Simulation summary

an intermediate of the gas-phase ligand exchange CuI + AlH(CH3)2 → CuH + Al(CH3)2I, singlet, with both the old and the new bonds
functional: ωB97X-D3(BJ)
length of the Cu–I bond that is cleaved in the reaction: 2.46 Å
Mayer bond order of the reaction's scissile Cu–I bond: 0.71
length of the Al–H bond that is cleaved in the reaction: 1.83 Å
Mayer bond order of the reaction's scissile Al–H bond: 0.44
Cu–H separation for the bond created by the reaction: 1.60 Å
Cu-H MBO (bond formed on reaction): 0.53

transition state of the gas-phase abstraction CuI + SiCl3 → Cu + SiCl3I, doublet path
functional: ωB97X-D3(BJ)
interatomic distance R(Cu-I) of the cleaving bond: 2.71 Å
Mayer bond order (MBO) of the Cu–I bond being broken: 0.34
bond-forming Si···I distance: 2.46 Å
Mayer bond order of the incipient Si···I bond: 1.01